wurtzite GaN in P6₃mc, (Sc_{Ga} + V_{Ga}) complex, charge -1, spin 1, about Cs symmetry, nucleus: Ga with 4 N at 1.88 to 1.97 Å, 3.85 Å from the atom with the most spin | PBEsol on HSE06 geometries (remark: the isotropic part lacks core polarization) | Fermi contact term for ⁶⁹Ga -11.9 MHz | ⁶⁹Ga anisotropic hyperfine parameter b (A∥ = a + 2b) 0.18 MHz
monoclinic Ga₂O₃, (Li_{Ga} + V_{O}) complex, charge +1, spin 1/2, on the Ga site with 4 O at a mean 1.84 Å and the O site with 3 Ga at a mean 1.91 Å, about C1 symmetry, nucleus: Ga with 4 O at 1.83 to 1.89 Å, 1.89 Å from the atom with the most spin | DD-PBE0 on HSE06 geometries (remark: the isotropic part lacks core polarization) | Fermi contact term for ⁶⁹Ga -75.7 MHz | ⁶⁹Ga anisotropic hyperfine parameter b (A∥ = a + 2b) 1.37 MHz
cubic GaAs, (C_{As} + Ga_{As}) complex, charge 0, spin 1/2, about Cs symmetry, nucleus: Ga with 4 As at 2.45 to 2.46 Å, 6.17 Å from the atom with the most spin, mean of 2 alike | r2SCAN on HSE06 geometries (remark: probably depends on the cell's size; the isotropic part lacks core polarization; in a test radical the isotropic part was over 25% off the all-electron value) | Fermi contact term for ⁶⁹Ga 15.8 MHz | ⁶⁹Ga anisotropic hyperfine parameter b (A∥ = a + 2b) 6.28 MHz
zinc-blende GaP in F4̄3m, (Si_{Ga} + V_{P}) complex, charge -1, spin 1/2, about C1 symmetry, nucleus: Ga with 3 P at 2.39 to 2.41 Å, with the most spin | PBEsol on HSE06 geometries (remark: a lower, rearranged state exists; the isotropic part lacks core polarization) | Fermi contact term for ⁶⁹Ga 1936 MHz | ⁶⁹Ga anisotropic hyperfine parameter b (A∥ = a + 2b) 57.8 MHz
monoclinic InGaZnO₄ in P2/m, W_{Ga} center, Ga and Zn ordered in rows, charge +1, spin 1, about Cs symmetry, nucleus: Ga with 4 O at 1.88 to 1.90 Å, 3.19 Å from the atom with the most spin | hybrid DFT (HSE06) (remark: the isotropic part lacks core polarization) | Fermi contact term for ⁶⁹Ga 117 MHz | ⁶⁹Ga anisotropic hyperfine parameter b (A∥ = a + 2b) 2.13 MHz